Calculated properties

According to HSE06 on r2SCAN geometries, a Zn atom (bonded to 4 O; 2.74 Å from the defect) at interstitial H (charge -1; as H on metal; nearest metals Zn at 1.7 Å, Zn at 1.7 Å, Zn at 2.6 Å, Ga at 2.7 Å and Zn at 2.7 Å) in a-Ga-Zn-O (cation ratio Ga:Zn = 1:2) (remark: such values missed their lab check; a learned potential made the glass; usually not the lowest form at this charge) has a quadrupole coupling C_Q of ⁶⁷Zn of 19.4 MHz.

According to LAK on r2SCAN geometries, a Zn atom (bonded to 4 O; 2.44 Å from the defect) at interstitial H (charge -1; as H on metal; nearest metals In at 1.8 Å, Zn at 2.4 Å, Zn at 2.5 Å, In at 2.8 Å and Zn at 3.0 Å) in amorphous multicomponent oxide with In, Ga and Zn cations in a mole ratio of 2:1:3 (remark: such values missed their lab check; a learned potential made the glass; usually not the lowest form at this charge) has a quadrupole coupling C_Q of ⁶⁷Zn of 27.0 MHz.

At the r²SCAN level, a Zn atom (bonded to 4 O at 1.95 to 2.01 Å) in a-In-Zn-O (cation ratio In:Zn = 1:3) (non-defective cell, melt-quench realization 7) (remark: such values missed their lab check; a learned potential made the glass; the sign means little, as η is near 1) shows a quadrupole coupling C_Q of ⁶⁷Zn of -12.1 MHz and a field-gradient asymmetry η of 0.99.

According to r²SCAN, a Zn atom (bonded to 4 O; 2.32 Å from the defect) at interstitial H (charge -1; as H on metal; nearest metals Zn at 2.0 Å, In at 2.0 Å, Zn at 2.0 Å, Zn at 2.3 Å and Zn at 3.1 Å) in a-In-Zn-O (cation ratio In:Zn = 2:1) (remark: such values missed their lab check; a learned potential made the glass; it may ionize in a larger cell; usually not the lowest form at this charge) has a quadrupole coupling C_Q of ⁶⁷Zn of 34.2 MHz and a field-gradient asymmetry η of 0.47.

According to r²SCAN, a Zn atom (bonded to 3 O and 1 H; to 4 O without the defect; 1.72 Å from the defect) at an O vacancy holding two H (charge +2; as one H on metal and a hydroxyl; the missing O was bonded to 4 Zn; nearest metals Zn at 1.7 Å, Zn at 2.0 Å, Zn at 2.2 Å, Zn at 2.6 Å and In at 3.1 Å) in amorphous In-Zn oxide (In:Zn = 1:5) (remark: such values missed their lab check; a learned potential made the glass; includes a lasting rearrangement of the glass) has a quadrupole coupling C_Q of ⁶⁷Zn of 18.4 MHz and a field-gradient asymmetry η of 0.84.

According to r²SCAN, a Zn atom (bonded to 4 O at 1.94 to 2.08 Å) (the lower in coupling of 2 such) in amorphous multicomponent oxide with In, Ga and Zn cations in a mole ratio of 1:2:1 (non-defective cell, melt-quench realization 7) (remark: such values missed their lab check; a learned potential made the glass) has a quadrupole coupling C_Q of ⁶⁷Zn of 14.9 MHz and a field-gradient asymmetry η of 0.41.

At the HSE06 on r2SCAN geometries level, a Zn atom (neighbours O at 1.93, 1.94 and 1.97 Å; H at 1.63 Å; nearest metal Zn at 3.06 Å; 1.63 Å from the defect) at interstitial H (charge -1; as H on metal; nearest metals Zn at 1.6 Å, In at 1.9 Å, Ga at 3.4 Å, Zn at 3.5 Å and Zn at 3.5 Å) in amorphous multicomponent oxide with In, Ga and Zn cations in a mole ratio of 2:1:2 (remark: such values missed their lab check; a learned potential made the glass; usually not the lowest form at this charge) shows a quadrupole coupling C_Q of ⁶⁷Zn of 5.5 MHz and a field-gradient asymmetry η of 0.75.

According to r²SCAN, a Zn atom (bonded to 4 O; 3.83 Å from the defect) at interstitial H (charge -1; as H on metal; nearest metals Zn at 1.8 Å, In at 1.9 Å, In at 2.3 Å, Zn at 2.8 Å and Zn at 3.2 Å) in a-In-Zn-O (cation ratio In:Zn = 1:2) (remark: such values missed their lab check; a learned potential made the glass; usually not the lowest form at this charge; includes a lasting rearrangement of the glass; the sign means little, as η is near 1) has a quadrupole coupling C_Q of ⁶⁷Zn of -9.8 MHz and a field-gradient asymmetry η of 0.92.

According to r²SCAN, a Zn atom (neighbours O at 1.91, 1.98, 2.00 and 2.04 Å; nearest metal Ga at 3.11 Å; 2.27 Å from the defect) at interstitial H (charge +1; as a hydroxyl; nearest metals Zn at 2.3 Å, Ga at 2.3 Å, Zn at 2.4 Å, Ga at 2.6 Å and Ga at 2.6 Å) in a-Ga-Zn-O (cation ratio Ga:Zn = 1:1) (remark: such values missed their lab check; a learned potential made the glass) has a quadrupole coupling C_Q of ⁶⁷Zn of -22.1 MHz and a field-gradient asymmetry η of 0.21.

At the LAK on r2SCAN geometries level, a Zn atom (bonded to 4 O; 3.38 Å from the defect) at two interstitial H from a split H2 (charge 0; as one H on metal and a hydroxyl; the metals nearest to either H are In at 1.7 Å, Zn at 2.4 Å, Zn at 2.4 Å, In at 2.8 Å and Zn at 3.4 Å) in a-InGaZnO₄ at a low density of 4.75 g/cm³ (remark: such values missed their lab check; a learned potential made the glass; the structure isn't a minimum in HSE06) shows a quadrupole coupling C_Q of ⁶⁷Zn of 28.0 MHz.

At the r²SCAN level, a Zn atom (bonded to 3 O and 1 H; to 4 O without the defect; 1.66 Å from the defect) at an O vacancy holding one H (charge -1; as H on metal; the missing O was bonded to 1 In, 1 Ga and 2 Zn; nearest metals Zn at 1.9 Å, Zn at 2.0 Å, Ga at 2.0 Å, In at 2.2 Å and Zn at 2.8 Å) in amorphous In-Ga-Zn oxide (In:Ga:Zn = 1:3:6) (remark: such values missed their lab check; a learned potential made the glass; it may ionize in a larger cell; metals trap two of the electrons, and in HSE06 such forms are almost never as stable as charge +1) shows a quadrupole coupling C_Q of ⁶⁷Zn of -23.6 MHz and a field-gradient asymmetry η of 0.32.

According to LAK on r2SCAN geometries, a Zn atom (bonded to 4 O; 2.44 Å from the defect) at interstitial H (charge -1; as a hydroxyl; nearest metals Zn at 2.2 Å, Zn at 2.4 Å, Zn at 2.4 Å, Zn at 2.4 Å and Zn at 2.8 Å) in a-Ga-Zn-O (cation ratio Ga:Zn = 1:5) (remark: such values missed their lab check; a learned potential made the glass; it may ionize in a larger cell; metals trap two of the electrons, and in HSE06 such forms are almost never as stable as charge +1; includes a lasting rearrangement of the glass) has a quadrupole coupling C_Q of ⁶⁷Zn of -11.7 MHz.

At the r²SCAN level, a Zn atom (bonded to 5 O at 1.96 to 2.49 Å) in amorphous multicomponent oxide with In, Ga and Zn cations in a mole ratio of 1:4:1 (non-defective cell, melt-quench realization 3) (remark: such values missed their lab check; a learned potential made the glass) shows a quadrupole coupling C_Q of ⁶⁷Zn of 17.9 MHz and a field-gradient asymmetry η of 0.56.

According to LAK on r2SCAN geometries, a Zn atom (bonded to 5 O; 2.90 Å from the defect) at an O vacancy holding two H (charge 0; as two H on metals; the missing O was bonded to 2 Ga and 1 Zn; nearest metals Ga at 1.7 Å, Ga at 1.9 Å, Zn at 2.0 Å, Zn at 3.0 Å and Ga at 3.1 Å) in a-Ga-Zn-O (cation ratio Ga:Zn = 2:1) (remark: such values missed their lab check; a learned potential made the glass) has a quadrupole coupling C_Q of ⁶⁷Zn of -10.6 MHz.

At the HSE06 on r2SCAN geometries level, a Zn atom (bonded to 4 O; 3.68 Å from the defect) at an O vacancy (charge +2; the missing O was bonded to 1 In, 1 Ga and 2 Zn; nearest metals Zn at 1.9 Å, Zn at 2.2 Å, Ga at 2.4 Å, In at 2.6 Å and Zn at 3.1 Å) in amorphous In-Ga-Zn oxide (In:Ga:Zn = 5:1:6) (remark: such values missed their lab check; a learned potential made the glass) shows a quadrupole coupling C_Q of ⁶⁷Zn of 29.1 MHz.

At the r²SCAN level, a Zn atom (bonded to 4 O; to 5 O without the defect; 2.52 Å from the defect) at interstitial H (charge -1; as a hydroxyl; nearest metals Zn at 2.5 Å, Zn at 2.5 Å, In at 2.7 Å, Zn at 2.7 Å and Zn at 2.8 Å) in amorphous multicomponent oxide with In, Ga and Zn cations in a mole ratio of 1:1:4 (remark: such values missed their lab check; a learned potential made the glass; metals trap two of the electrons, and in HSE06 such forms are almost never as stable as charge +1; includes a lasting rearrangement of the glass) shows a quadrupole coupling C_Q of ⁶⁷Zn of -15.1 MHz and a field-gradient asymmetry η of 0.86.

According to LAK on r2SCAN geometries, a Zn atom (bonded to 4 O; 3.72 Å from the defect) at interstitial H (charge +1; as a hydroxyl; nearest metals Zn at 2.5 Å, In at 2.5 Å, In at 2.8 Å, In at 2.9 Å and Ga at 2.9 Å) in amorphous In-Ga-Zn oxide (In:Ga:Zn = 3:1:2) (remark: such values missed their lab check; a learned potential made the glass) has a quadrupole coupling C_Q of ⁶⁷Zn of 29.5 MHz.

According to HSE06 on r2SCAN geometries, a Zn atom (bonded to 5 O at 2.02 to 2.33 Å) in amorphous multicomponent oxide with In, Ga and Zn cations in a mole ratio of 2:3:1 (non-defective cell, melt-quench realization 6) (remark: such values missed their lab check; a learned potential made the glass) has a quadrupole coupling C_Q of ⁶⁷Zn of 15.4 MHz.

At the LAK on r2SCAN geometries level, a Zn atom (bonded to 4 O; 2.64 Å from the defect) at interstitial H (charge -1; as a hydroxyl; nearest metals Ga at 2.5 Å, In at 2.6 Å, Zn at 2.6 Å, Zn at 3.0 Å and In at 3.1 Å) in amorphous multicomponent oxide with In, Ga and Zn cations in a mole ratio of 3:2:1 (remark: such values missed their lab check; a learned potential made the glass; it may ionize in a larger cell; metals trap two of the electrons, and in HSE06 such forms are almost never as stable as charge +1; includes a lasting rearrangement of the glass) shows a quadrupole coupling C_Q of ⁶⁷Zn of 27.5 MHz.